At the ωB97X-D3(BJ) level, the gas-phase ligand exchange Al(CH3)2Cl + GeH4 → AlH(CH3)Cl + GeH3CH3 shows a change in entropy from reactants to products at 298 K and 1 bar of 10.2 J/(mol K) and a zero-point energy difference (products minus reactants) of 2.6 kJ/mol. According to r2SCAN+rVV10, SiH₂I₂ on GaN(0001) with 75% of top Ga sites capped by NH₂ and 25% by NH₃ (undissociated, 0.95 molecules/nm²) (remark: the slab has an unscreened polarization field) has a deformation energy of the substrate of 0.00 eV, a deformation energy of the adsorbate of 0.00 eV, an adsorbate-surface interaction energy E_int at the adsorbed geometry of -0.46 eV, a nonlocal correlation contribution to the adsorption energy (dispersion) of -0.30 eV, an adsorption-induced change in zero-point energy of 0.01 eV and a highest normal-mode wavenumber of the adsorbate in the harmonic approximation of 2260 cm^-1. According to RPBE//r2SCAN+rVV10, the etch step (*N)3Si(NH2) + HF(g) + HF(g) → (*N)3SiF + HF(g) + NH3(g) (HF replacing NH2, with a second HF as the proton's relay) on β-Si₃N₄(101̄0) with a mixed termination of 4.5 NH₂ nm⁻² and 4.5 NH nm⁻² (simulation cell of 1.32 nm²) (remark: not checked against measurements; a proton is already shared or passed in the adsorbed state) has a ΔE_ads of the co-adsorbed reactant pair (negative if favorable) of -1.27 eV. According to rev-vdW-DF2, C₂H₅ adsorbed on the Ru(0001) surface with 4.9 preadsorbed C₂H₅ per nm² (in-plane cell area 1.02 nm²) (remark: the layer has a lower arrangement that the search missed) has a minimum adsorbate–surface C–Ru distance of 2.17 Å, a longest carbon-hydrogen bond length in the adsorbate of 1.12 Å and an adsorbate C–C bond length of 1.52 Å. At the ωB97M-V/C-PCM//B3LYP-D4 level, the aqueous cleavage of the Si-N bond of Si(NH2)3-NH2 (a cluster model of silicon nitride) by OH⁻ (2 further explicit waters, etchant at 1 mol/L, associative path) (remark: this method missed its lab check; ωB97M-V's Si-N barriers are far below those from measured etch rates) shows a maximum Gibbs energy rise from the reactants or any minimum to a later transition state at 25 °C of 68.8 kJ/mol and a log10 of the reaction rate per bond in 1/s from the Eyring equation at 25 °C with 1 M etchant of 0.7. According to DFT-HSE06, the N-N pair (N(O)–N(O)) in rutile tin dioxide (P4₂/mnm, no. 136) (charge +2, spin 1, about C1 symmetry, nucleus: Sn with 5 O at 2.01 to 2.08 Å and 1 N at 2.24 Å, 2.93 Å from the atom with the most spin) (remark: the isotropic part lacks core polarization) has an a_iso(¹¹⁹Sn) of -440 MHz and an anisotropic part (A∥ − a)/2 of the ¹¹⁹Sn hyperfine interaction of -26.3 MHz. At the ωB97X-D3(BJ) level, the TS of the protolysis BCl₂I(g) + HI(g) → BClI₂(g) + HCl(g) (on the singlet surface) shows an incipient H–Cl bond distance of 1.58 Å and a Mayer bond order (MBO) of the H–Cl bond being formed of 0.42. According to DFT-HSE06, a Te substitutional on As (Te(As)) in ordered In₀.₂₅Al₀.₇₅As (P4̄3m, no. 215) (ordered alloy, chemical potentials referenced to the elemental phases) (remark: not checked against measurements) has an energy of defect formation with the Fermi level at the gap centre of 0.38 eV, a favoured charge state with the Fermi energy at the middle of the band gap of 1 e and an E_f(q = +1, E_F = E_VBM) of -0.70 eV. At the HISS level, interstitial H in amorphous In-Sn-Zn oxide (In:Sn:Zn = 3:1:2) (mean over sites, Fermi level at the conduction band minimum, against ½H2) (remark: a learned potential made the glass; not checked against measurements) shows an energy required to form the defect in charge state +1 of -0.74 eV and an E_f (q = -1, hydride only at q = -1) of 0.95 eV. According to LAK on r2SCAN geometries, an O atom (bonded to 4 Zn at 1.92 to 2.10 Å) in amorphous In-Ga-Zn oxide (In:Ga:Zn = 1:3:6) (defect-free, quenched sample 5) (remark: such values missed their lab check; a learned potential made the glass) has a ¹⁷O quadrupolar coupling constant C_Q of -1.55 MHz. At the DFT-r2SCAN level, antimony in place of an zirconium atom in amorphous Ni₅₀Zr₅₀ (mean value over the sites sampled) (remark: this method missed its lab check; a learned potential made the glass; only 2 sites gave a value; sites were chosen for an easy hop of the host's atom) shows an excess activation energy of vacancy-mediated hopping over Zr's own (hop barrier difference less vacancy binding) of 0.13 eV. At the PBEsol on HSE06 geometries level, an interstitial Zn atom (Znᵢ) in zinc-blende Si₀.₅Ge₀.₅ (an ordered alloy, charge +1, spin 1/2, about Td symmetry, nucleus: Ge with 4 Si at 2.40 to 2.47 Å and 1 Zn at 2.83 Å, 2.83 Å from the atom with the most spin, mean of 6 alike) (remark: another electronic state than HSE06's; not a gapped ground state in this method) shows a spin density integrated over the atom's Voronoi cell of 0.004 electrons. According to HSE06 on r2SCAN geometries, an In atom (neighbours O at 2.07, 2.11, 2.22 and 2.32 Å; H at 1.97 Å; nearest metal In at 3.33 Å; 1.97 Å from the defect) at an O vacancy holding one H (charge -1; as H on metal; the missing O was bonded to 4 In; nearest metals In at 2.0 Å, In at 2.3 Å, In at 2.3 Å, In at 2.3 Å and In at 3.6 Å) in amorphous In-Ga oxide (In:Ga = 3:1) (remark: such values missed their lab check, which had only other elements; a learned potential made the glass; it may ionize in a larger cell; metals trap two of the electrons, and in HSE06 such forms are almost never as stable as charge +1) has a ¹¹⁵In NQCC (C_Q) of 249 MHz and an asymmetry parameter η of the electric field gradient tensor of 0.82. At the r2SCAN molecular dynamics level, the recoil ejection of S from the surface of bare zinc-blende ZnS(110) (10.14 eV S recoil perpendicular to and away from the surface, site 2.05 Å below the outermost atom, 4 S–Zn surface bonds, cell area 1.22 nm², 0 K, one run) shows a pull-back force on S at 7.01 fs of 3.67 eV/Å, a pull-back force on S at 14.68 fs of 3.90 eV/Å, a pull-back force on S at 23.01 fs of 2.79 eV/Å, a pull-back force on S at 32.09 fs of 3.13 eV/Å, a pull-back force on S at 43.26 fs of 0.97 eV/Å and a pull-back force on S at 56.77 fs of 0.76 eV/Å. According to harmonic transition-state theory on optB88-vdW//rev-vdW-DF2, the reaction CpH* → (Cp)* + H* on Mo/Si-terminated tetragonal MoSi2(110) (remark: the same calculation in rev-vdW-DF2 missed its lab check on barriers; the barrier may be too low, as DFT didn't follow the whole path) has a log10 k_f(200 °C) in s⁻¹ of 3.3, a log10 k_f(300 °C) in s⁻¹ of 5.2, a log10 k_f(400 °C) in s⁻¹ of 6.5, a lg(k_rev/s⁻¹) at 300 °C, site-normalised, unit coverages of 7.0 and a log10 of the reactive sticking coefficient at 300 °C of 0.0. At the r2SCAN+rVV10 level, the reaction Se-Se + H2 → Se-H + H-Se of one molecule with one Se-Se bond in amorphous phase of GeSe₂ (at one 2.31 Å bond picked for a low transition state and for a low product, with the attacked Se bonded to 1 Se and 1 Ge, and the leaving Se to 1 Se and 1 Ge at an angle of 100° to the bond, at the transition state) (remark: a learned potential made the glass; other bonds change too; the highest of 2 saddles; a higher saddle may lie on the way) shows a Bader charge on the attacked Se atom of -0.31 e, a leaving Se Bader charge of -0.44 e, a net Bader charge on the reacting molecule's attacking H of -0.10 e and a net Bader charge on the transferring H of 0.08 e.